{"formula": "HoNiO3", "sg": "Pnma", "case": "double counting: following, bands: r2scan, kelvin: 600", "xc": "r2SCAN+DMFT at 600 K with no U on the anions, paramagnetic", "remark": "4f levels left out; 4f moments left out", "DMFT gap in the paramagnetic phase [eV]": 0.0, "largest PM-state long-lived site magnetic moment along one axis calculated with DMFT [μ_B]": 0.53, "maximum DMFT instantaneous local moment √⟨m_z²⟩ [μ_B]": 1.32}